First-principles data

- Li2ThBr6 (P-31m, No. 162), nanosheet, layer count 2: r2SCAN+rVV10+SOC cleavage energy 0.19 J/m²
- Sb5Se8 (F-43m, No. 216), tellurium at the selenium position (3-fold site), substitution level 1/32: r2SCAN (remark: doubtful: the cells may differ in a second way, such as a distortion that only some of them made, so their differences needn't come from the stated change) lattice constant a 11.85 Å, change in volume per atom 0.449 %